Calculated properties

formula & symmetry & system & method & remark & result & lab value \\
\hline
ScIrS$_3$ & R$\bar{3}$ & - & r²SCAN & - & enthalpy of formation -1.25 eV/atom & - \\
Bi6Ti4O17 & P1 & (-111) surface & r²SCAN & - & γ$_{surf}$ 0.80 J/m^2 & - \\
ordered In$_{0.25}$Al$_{0.75}$Sb & Pmn2$_1$ & - & r2SCAN+rVV10 & - & computed energy band gap 1.12 eV & - \\
ZrTa$_2$N(001) surface & P4/nmm & - & r²SCAN & - & workfunction 2.89 eV & - \\
ordered Cs$_{1.5}$Na$_{0.5}$PtTe$_3$ & C2/m & - & r2SCAN+rVV10 & - & mass per unit volume 6.45 g/cm³; energy above the convex hull of competing phases 160 meV/atom; cohesion energy 3.26 eV/atom & - \\
Cu$_3$HgTeI$_3$ & R3m & - & r²SCAN & - & mass per unit volume 6.28 g/cm³; energy above the convex hull of competing phases 61 meV/atom; cohesion energy 2.44 eV/atom & - \\
CdSc$_2$S$_4$(100) surface & Fd$\bar{3}$m & - & r²SCAN & - & γ$_{surf}$ 0.69 J/m^2 & - \\
Mg$_4$InAsTe$_4$ & Cmc2$_1$ & carriers: holes & HSE06 with spin-orbit coupling where it matters, averaged at 300 K, over all directions & - & average effective mass of holes with the HSE06 hybrid functional 1.02 m_e & - \\
zeta-phase Ta$_4$C$_3$ & - & - & r²SCAN & - & cell volume per atom 12.3 Å3/atom & - \\
NaMgSb & P4/nmm & - & HSE & - & computed energy band gap 1.58 eV & - \\
K2NaAs & Cmcm & - & the study of doping limits (r2SCAN, against HSE06's band edges) & - & p-type Fermi level limit above E$_v$ 0.04 eV; n-type doping limit below the conduction band minimum -0.73 eV & - \\
Zn$_8$FeGa$_3$O$_9$N$_3$(100) surface & P1 & - & r²SCAN & - & γ$_{surf}$ 1.11 J/m^2 & - \\
GdHf$_6$TaO$_{16}$ & P1 & - & r²SCAN & the magnetic order is undecided & net magnetic moment μ 0.29 μ_B/atom & - \\
LiBr & F-43m & - & r2SCAN+rVV10 & - & enthalpy of formation -1.72 eV/atom & LiBr (NaCl type, Fm-3m): formation enthalpy = -1.82 eV/atom (298 K) \\
TiCuGe & Pnma & - & r²SCAN & - & net magnetic moment μ 0.00 μ_B/atom & - \\
Bi8Ge6O23 & P1 & - & r2SCAN+rVV10 & - & cell volume per atom 15.3 Å3/atom & - \\
Y$_8$SiTe$_7$Br$_2$ & P$\bar{1}$ & - & HSE & - & computed energy band gap 0.00 eV & - \\
Cs5C16 & R-3m & (0001) surface & r2SCAN+rVV10 & - & workfunction 2.10 eV & - \\
Ga4As2O9 & Pbam & - & r²SCAN & - & enthalpy of formation -1.80 eV/atom & - \\
Ta$_{14}$AuS$_2$ & R$\bar{3}$ & - & r²SCAN & - & cell volume per atom 17.3 Å3/atom & - \\
Sc$_4$SiS$_2$(011) surface & Cmcm & - & r²SCAN & - & γ$_{surf}$ 1.09 J/m^2 & - \\
ordered In$_{0.9375}$Ga$_{0.0625}$N & P3m1 & - & r2SCAN+rVV10 & - & enthalpy of formation -0.17 eV/atom & - \\
CuNiVO$_4$(100) surface & P4$_1$22 & - & r2SCAN+U & - & H$_2$O adsorption energy (ΔE$_{ads}$) at a cationic metal or metalloid center -0.87 eV; CO adsorption energy (ΔE$_{ads}$) at a cationic metal or metalloid center -1.29 eV; ΔΔE_ads(CO − H$_2$O) at a metal/metalloid ion site -0.42 eV & - \\
NaSr$_5$GdMg$_5$O$_{12}$ & P2$_1$/m & - & HSE & - & computed energy band gap 4.25 eV & - \\